Compound	Symmetry	Case	Theory	Remark	Result
HfIrCu4	F-43m	Co substitutional on Ir, 1-in-4 replacement	DFT (LDA)	-	DOS within ~0.4 eV of EF 0.648 states/eV per atom; spin polarisation in the vicinity of the Fermi level -9.26 %; cell spin magnetic moment 0.663 Bohr magnetons; maximum site-projected spin moment 0.614 Bohr magnetons
BiSb3S3Te3	-	Ge substitutional on Bi in a sheet, 1-in-4 replacement	DFT (PBEsol)	-	vacuum work function 5.15 eV
Co6Hf2ZrSi6	C2/m	Pt substituting for Co (site 2 of 2), 1 in 12	hybrid DFT (HSE06)	-	DOS within ~0.4 eV of EF 0.297 states/eV per atom
ZrTi3Fe4	P4/mmm	neutral Zr antisite on the Ti site (site 2 of 3), 32-atom supercell	DFT (r2SCAN)	doubtful	DOS within ~0.4 eV of EF 0.415 states/eV per atom
Mo2STe3	C2/m	atomically thin sheet, 1L	r2SCAN+rVV10	-	heat of formation -0.39 eV/atom
(11-20) LiRuO3 surface	R-3c	7.6 Å slab	hybrid DFT (HSE06)	doubtful: it includes the strain energy of another functional's geometry	surface energy σ 0.73 J/m2
RbLiSnBrCl5	P1	-	SevenNet-l3i5+D3(BJ) (machine-learned potential)	-	polycrystalline transverse sound velocity 1.401 km s⁻¹; elastic Debye temperature θD 150.9 K
(010) Au4InSn2 surface	Pbam	10.4 Å slab	DFT (r2SCAN)	-	vacuum work function 4.47 eV